DFT results

Li2ZrP2O8 (space group P-3) by HSE06 => computed direct band gap 5.71 eV, computed E_gap with SO coupling 5.66 eV